Calculated properties

We ran RPBE on in-plane Ru diffusion at the Rh(111)/TiN(111) coincidence interface (N-terminated TiN) (16:13 heterointerface supercell, azimuthal angle 13.9°, misfit strain of -0.4% and -0.4% accommodated in TiN) (remark: the same calculation in r2SCAN missed its lab check; an idealized interface; not relaxed in its magnetic state) and found that its segregation energy from its most stable site in bulk Rh (negative if bound) is -0.10 eV.

When N transport along the Σ5 (001) twist grain boundary in fcc Rh is calculated with PBEsol (remark: the same calculation in r2SCAN missed its lab check), the segregation energy from its most stable site in bulk Rh (negative if bound) is -0.96 eV.